Computed values

When C$_{8}$H$_{18}$Cl$_{2}$N$_{2}$O$_{2}$Zn in P-1, #2 is calculated with HSE, the calculated band-gap energy is 6.52 eV. We ran r²SCAN+rVV10 on RbAgTeCl6 in P312 and found that its calculated band-gap energy is 2.71 eV. We ran GW (G₀W₀@r²SCAN) on ordered Mg$_{0.5}$Hg$_{0.5}$O in C2/c, #15 and found that its calculated band-gap energy is 3.71 eV. We ran HSE on Rb$_{2}$KTl$_{3}$F$_{6}$ in C2/m, #12 and found that its calculated band-gap energy is 4.64 eV.